Calculated properties

We ran ωB97M-V//ωB97X-D3(BJ) on gaseous La(iPrCp)2 (name: bis(isopropylcyclopentadienyl)lanthanum) and found that its La 5d share of the orbital emptied by vertical ionization is 60 %, its La 6s share of the orbital emptied by vertical ionization is 26 %, its C 2p share of the orbital emptied by vertical ionization is 8 %, its share of the orbital emptied by vertical ionization that lies outside the free atoms' occupied shells is 6 % and its root-mean-square radius of the orbital emptied by vertical ionization is 2.2 Å.